compound  system  theory  mean NN distance [Å]  separation of the outermost nuclei along the surface normal [Å]  substituent–host nearest-neighbor distance in the film [Å]
CaAuZn2  (010) film, about 10 Å thick (on the ordered crystal's own axes), with Mg for the outermost Ca  DFT-PBEsol  2.641  7.537  2.750